Computed values

At the DD-RSH-CAM level, a C_Mg center in sellaite (MgF₂) (remark: the host's gap may be too wide) shows a (-1/-2) level relative to the valence band maximum of 10.44 eV, a (-1/-2) level's depth below the conduction band minimum of 3.77 eV, a (-2/-3) level relative to the valence band maximum of 13.21 eV, a (-2/-3) level's depth below the conduction band minimum of 1.00 eV, a (-3/-4) level relative to the valence band maximum of 13.54 eV and a (-3/-4) level's depth below the conduction band minimum of 0.68 eV.

According to r²SCAN, As on Si's site at the C core of the Frank partial of vacancy type in SiC (space group P63mc) (4H polytype, Burgers vector 1/4[0001], line along ⟨11-20⟩, fault plane (0001), lowest core structure found, one defect per 12.3 Å of line) (remark: not checked against measurements) has a (+1/0) transition level above the bulk valence band maximum for the defect at the dislocation core of 1.38 eV.